Computed values

Within r2SCAN, amorphous Nb0.6Zr0.4O2.3 on 4H-SiC (remark: a learned potential made the glass) is found to have a dielectric film density of 4.204 g/cm3 and an optical dielectric constant of the insulator of 4.158.
TiMn [Fd-3m, cubic] was studied in r2SCAN, where its density of states at the Fermi level equals 0.88 per eV per atom.
Within r2SCAN with spin–orbit coupling, NbSeCl3 [P2/c, monoclinic] (remark: The undoped crystal's own electrons and holes change the coefficient by 10 μV/K or more up to 10¹⁹ per cm³ at 900 K, and the second set's often at heavier doping and lower temperature too. Those values hang on the gap, and on giving electrons and holes the same relaxation time. r2SCAN usually makes a gap too narrow. HSE06 gives these bands a gap of 1.81 eV) is found to have a S_undoped(600 K) of -91 μV/K and a S_undoped(900 K) of -86 μV/K.
Within r2SCAN, iridium-193 Mössbauer spectra of V6Mo5Ir [Immm, orthorhombic] is found to have an Ir Mössbauer ΔEQ of 0.15 mm/s, a principal EFG component Vzz at the Ir site of 0.96 ×10²¹ V/m² and an electric field gradient asymmetry η at the iridium nucleus of 0.40.
Within HSE06 with spin–orbit coupling, valence-band holes in Ag2HgGeO4 [Fmm2, orthorhombic] is found to have a Seebeck coefficient α for a doping density of 1e+18/cm³ at 900 K of -366 μV/K, a Seebeck coefficient α for a doping density of 1e+19/cm³ at 900 K of 381 μV/K, a Seebeck coefficient α for a doping density of 1e+20/cm³ at 900 K of 427 μV/K and a Seebeck coefficient α for a doping density of 1e+21/cm³ at 900 K of 235 μV/K.
SnGeTe2 [Pnma, orthorhombic] was studied in r2SCAN with spin–orbit coupling (remark: The undoped crystal's own electrons and holes change the coefficient by 10 μV/K or more up to 10¹⁸ per cm³ at 300 K, up to 10¹⁹ at 600 K and up to 10²⁰ at 900 K, and the second set's often at heavier doping and lower temperature too. Those values, of which some even have their sign reversed, hang on the gap, and on giving electrons and holes the same relaxation time. r2SCAN usually makes a gap too narrow. HSE06 gives these bands a gap of 0.47 eV), where its intrinsic c-axis conductivity normalised by the relaxation time τ at 300 K equals 0.036 ×10¹⁸ per Ω m s, its intrinsic c-axis conductivity normalised by the relaxation time τ at 600 K equals 1.1 ×10¹⁸ per Ω m s and its intrinsic c-axis conductivity normalised by the relaxation time τ at 900 K equals 4.0 ×10¹⁸ per Ω m s.
Ti on Zr's site in Pb4ZrTi3O12 [I4mm] (in the growth that favours it most) was studied in r2SCAN with HSE06 band edges (remark: further charges may be stable; Its formation energy is below zero at every Fermi level, so either the crystal takes up this defect in bulk, or a competing phase that would limit it isn't listed), where its formation energy at the VBM for charge state 0 equals -0.26 eV.
KRuV2O8 [C2/m, monoclinic] was studied in r2SCAN, where its n-type DOS effective mass equals 4.5 m_0, its effective conduction band density of states (300 K) equals 2.4e+20 per cm³, its ΔE to next CB (same spin) equals 0.20 eV, its valence-band hole effective mass equals 5.9 m_0, its valence-band density-of-states effective mass equals 8.2 m_0 and its effective density of states in the valence band at 300 K equals 5.9e+20 per cm³.